Task: estimate the rev-vdW-DF2 result for the reaction of adsorbed MoBr with adsorbed H to give adsorbed Mo and adsorbed HBr on the Si-terminated (110) surface of Mo₅Si₃ (remark: the saddle is mainly another motion than the bond's breaking).
Answer: transition-state Mo–Br bond length for the bond being broken 5.77 Å, forming Br-H bond distance at the TS 1.46 Å, TS imaginary mode frequency with a frozen slab (absolute value) 170 cm^-1, q_Bader(ads) at the TS -0.03 e and zero-point energy correction to the forward activation energy -0.04 eV

Task: estimate the ωB97M-V//ωB97X-D3(BJ) result for gaseous TiCpMe⁺ (cation of: (cyclopentadienyl)(methyl)titanium).
Answer: 2S+1 (ground state) 2

Task: estimate the rev-vdW-DF2//r2SCAN+rVV10 result for initially bare Cu(110), after adsorbing 8.4 H per nm² (0.72 nm² cell) (remark: r2SCAN+rVV10 missed its lab check on level shifts).
Answer: φ 5.17 eV and ΔWF vs. unmodified surface 0.44 eV

Q: What does r2SCAN+rVV10 give for an F atom (in CF2; bonded to C; one of 2 alike) of reacted CF2 (inserted into a surface Ge-Si bond) on Si₀.₅Ge₀.₅(100)-(2×1):H with one H per dimer atom (θ = 0.82 nm⁻²) (remark: one random arrangement of the alloy; other products may be lower)?
A: The d(F–C) is 1.39 Å and the vertical distance above the highest heavy atom of the adsorbate-free surface is 1.9 Å.

Task: estimate the r2SCAN+rVV10 result for Re replacing one Mo atom in an isolated Janus MoSSe monolayer of 2H type.
Answer: charge state with the lowest formation energy at midgap EF 1 e

Q: What does HSE06 on r2SCAN+rVV10 geometries give for a substrate-free HfO₂ film with a thickness of 6 cation layers, cut parallel to the (100) plane of the polar Pca21 crystal (polar axis [001], F-substituted surfaces, 2 O per 25 Å² on each face exchanged for 2 F apiece) (remark: not checked against measurements)?
A: The surface energy γ (mean of both faces, relative to the crystal and free HF and H2O at 0 K) is -1.08 J/m2, the formation energy relative to bulk monoclinic P21/c and gas-phase HF and H₂O at 0 K is -211.0 meV per cation, the energy of the parent bulk crystal relative to the bulk monoclinic (P21/c) phase is 72.4 meV per cation, the substitution energy per O replaced with 2 F, relative to the clean slab, with HF as reactant and H₂O as by-product (negative if exothermic) is -2.052 eV, the vacuum-level difference ΔE_vac between the two sides (absolute value) is 0.00 eV and the change in ionization potential relative to the bare film (from the bulk VBM, averaged over both surfaces) is 1.55 eV.

Q: What does ωB97M-V//ωB97X-D3(BJ) give for gaseous Ni(EtCp)H (name: (ethylcyclopentadienyl)hydridonickel) (remark: not checked against measurements)?
A: The adiabatic IE is 7.59 eV and the vertical detachment energy of the anion is 1.57 eV.

Q: What does scalar-relativistic CCSD(T) give for an isolated neutral Mn–Cs atom pair (state: lowest found, energy reference: free atoms) (remark: not checked against measurements)?
A: The interatomic potential at 0.4 Å is 4051.4 eV, the interatomic potential at 0.45 Å is 2908.0 eV, the interatomic potential at 0.5 Å is 2086.3 eV, the interatomic potential at 0.6 Å is 1126.9 eV, the interatomic potential at 0.7 Å is 662.5 eV and the interatomic potential at 0.8 Å is 415.4 eV.

Q: What does transition-state theory on r2SCAN+rVV10 give for the etch step *Ti + *OH + HF(g) → *Ti-F + H2O(g) (HF turning OH into H2O) on TiN(111), with a full layer of O in the places of the next N, and H on one O in three (cell area 0.93 nm²) (remark: not checked against measurements)?
A: The log10 of the rate in s⁻¹ at which a free site reacts over the barrier with the gas at 1 Torr, 250 °C is -9.1, the log10 of the rate in s⁻¹ at which a free site reacts over the barrier with the gas at 1 Torr, 600 °C is -4.3, the log10(k/s⁻¹) from the adsorbed state at 25 °C is -19.0, the log10(k/s⁻¹) from the adsorbed state at 250 °C is -5.4 and the log10(k/s⁻¹) from the adsorbed state at 600 °C is 1.9.

Q: What does r2SCAN meta-GGA give for a Ga atom (bonded to 4 O; 2.26 Å from the defect) at interstitial H (charge -1; as a hydroxyl; nearest metals Ga at 2.3 Å, Ga at 2.4 Å, Zn at 2.4 Å, In at 2.6 Å and Zn at 2.7 Å) in amorphous InGaZnO₄ (a-InGaZnO₄) (remark: such values missed their lab check; a learned potential made the glass; it may ionize in a larger cell; metals trap two of the electrons, and in HSE06 such forms are almost never as stable as charge +1; includes a lasting rearrangement of the glass)?
A: The ⁷¹Ga C_Q is -10.5 MHz and the electric field gradient asymmetry parameter is 0.43.

Q: What does HSE06-D3(BJ) on r2SCAN+rVV10 geometries give for one Cl2 molecule on free-standing monolayer h-BN with a six-atom hole (one ring) whose 6 rim atoms each carry one H (dissociated) (remark: bonds of the sheet break open; the molecule pulls one of the sheet's atoms from its place; HCl comes free of the sheet; one such state, which may not be the lowest)?
A: The theoretical E_LUMO − E_HOMO at Γ (72 sheet atoms per periodic cell) is 5.64 eV.

Q: What does rev-vdW-DF2 give for the reaction Ta(CH2)(CH3)2Cl2* → Ta(CH3)2Cl2* + CH2* on Al-terminated Al3Ta(110) (remark: this method puts whole depositions too far uphill)?
A: The reaction energy with each species adsorbed separately is -0.58 eV.